First-principles data

| Compound | Symmetry | Case | measured | Theory | Remark | Result |
|---|---|---|---|---|---|---|
| Ag2ZnSiSe4 | I-4 | (100) surface, 6.0 Å film | - | optB88-vdW | doubtful: it includes the strain energy of another functional's geometry | surface energy 0.55 J/m² |
| KH2P | P21/m | - | - | MACE-MPA-0+D3(BJ) (machine-learned potential) | - | volume 18.0 Å³ per atom |
| indium aluminum selenide (InAlSe₃) | No. 161 | - | - | PBEsol | - | volume 22.7 Å³ per atom |
| sulvanite-type Cu3NbS4 | P-43m | - | - | r2SCAN+D3(BJ)-ATM | - | mean electron effective mass 1.20 electron masses |
| Mo₄Ag intermetallic | No. 69 | - | - | PBE | - | formation energy 0.19 eV per atom |
| barium gold lead oxide (BaAu₂PbO₄) | No. 12 | (010)-oriented surface, thickness t = 9.5 Å | - | PBE | doubtful | work function 4.65 eV |
| cesium strontium bromide (CsSrBr₃) | No. 62 | (001)-oriented surface, thickness t = 4.0 Å | - | PBEsol | - | ionization potential 6.08 eV |
| W₃NbS₄Se₄ | No. 8 | - | - | PBE | doubtful: it includes the strain energy of another functional's geometry | formation energy -0.73 eV per atom |
| rhombohedral Bi | R-3m | (0001) surface, 15.5 Å film | Bi (phase not stated): mean surface energy = 0.55 J/m² (523 K, approximate value) | revPBE | doubtful: it includes the strain energy of another functional's geometry | surface energy 0.05 J/m² |
| PdCu₅ intermetallic | No. 12 | (100)-oriented surface, thickness t = 19.0 Å | - | PBE | - | surface energy 1.40 J/m² |
| platinum palladium silicide (Pt₅PdSi₃) | No. 5 | (100)-oriented surface, thickness t = 12.3 Å | - | r2SCAN | - | density of states within about 0.2 eV of the Fermi level 0.333 states/eV per atom |
| gallium aluminum antimonide (Ga₂AlSb₃) | No. 44 | - | - | PET-OMAD-S (machine-learned potential) | - | formation energy -0.12 eV per atom |
| ordered Mg₀.₅Zn₀.₅Te | No. 160 | silver-on-zinc substitution (site 1 of 2), 1-in-8 replacement | - | PBE+D3(BJ) | doubtful | net spin moment of the cell 0.493 μB; largest spin moment on one atom 0.059 μB |
| monoclinic LaTaO4 | P21/c | (001) surface, 11.5 Å film | - | PBE | - | computed smallest direct gap 4.007 eV |
| LiCaP | P31m | In substituting for Li, 1 in 9 | - | r2SCAN | - | substitution energy 2.38 eV |
| testibiopalladite (PdSbTe) | - | (001)-oriented surface, thickness t = 13.3 Å | - | r2SCAN | - | work function 4.70 eV |
| LiOH | - | neutral vacant oxygen site in a sheet, calculated in a cell of 24 atoms | - | PBE | - | computed widest gap near the Fermi level 3.333 eV; computed gap between filled and empty levels 3.333 eV |
| cubic PdSe₂ | - | (010)-oriented surface, thickness t = 9.4 Å | - | PBE | - | surface energy 0.21 J/m² |
| Ac | No. 225 | (110)-oriented surface, thickness t = 9.8 Å | - | LDA | - | work function 2.94 eV |
| CoCu intermetallic | No. 164 | - | - | PBE | - | density of states within about 0.2 eV of the Fermi level 0.559 states/eV per atom; mean Fermi velocity 4.633 10⁵ m/s; spin polarisation near the Fermi level -45.59 %; largest spin moment on one atom 1.598 μB |
| ordered In₀.₂₅Ga₀.₇₅Se₀.₅S₀.₅ | No. 156 | aluminum-on-indium substitution, 1-in-4 replacement | - | r2SCAN+rVV10 | doubtful: it includes the strain energy of another functional's geometry | substitution energy -0.89 eV |
| ordered TaW₀.₅Mo₀.₅S₄ | No. 25 | neutral tantalum interstitial, pure-element reservoirs, 24-atom supercell | - | PBE+D3(BJ) | - | formation energy -0.25 eV |
| HfSiC₂ | No. 160 | (112̄0)-oriented surface, thickness t = 8.3 Å | - | PBE0@PBE | - | computed band gap 2.13 eV |
| B1 CaTe | - | (001)-oriented surface, thickness t = 12.6 Å | - | PBEsol+D3(BJ) | - | ionization potential 4.69 eV |
| BiSnSbTe₄ | No. 160 | neutral vacant tellurium site (next to 3 Sb), calculated in a cell of 28 atoms | - | rev-vdW-DF2 | - | computed widest gap near the Fermi level 0.246 eV; computed gap between filled and empty levels 0.246 eV |
| ordered Mg₀.₅Zn₀.₅O | No. 166 | (101̄0)-oriented surface, thickness t = 5.3 Å | - | PBE | - | electron affinity 3.80 eV |
| rutile HfO₂ | - | (001)-oriented surface, thickness t = 6.4 Å | - | LDA | doubtful: it includes the strain energy of another functional's geometry | surface energy 2.04 J/m² |
| Ge₇C | No. 215 | silicon-on-carbon substitution, 1-in-4 replacement | - | SevenNet-l3i5 (machine-learned potential) | - | substitution energy -2.39 eV |
| O1-NiO₂ | No. 164 | free-standing 2D crystal, 3L | - | vdW-DF | - | ionization potential 8.29 eV |
| Ge4SeS3 | Pm | - | - | rev-vdW-DF2 | - | formation energy -0.36 eV per atom |
| zabuyelite (Li2CO3) | C2/c | (001) surface, 8.7 Å film | - | r2SCAN | doubtful: it includes the strain energy of another functional's geometry | surface energy 0.26 J/m² |
| potassium lanthanum titanium oxide (KLaTi₂O₆) | No. 8 | - | - | PBE | - | computed widest gap near the Fermi level 2.161 eV; computed gap between filled and empty levels 2.161 eV |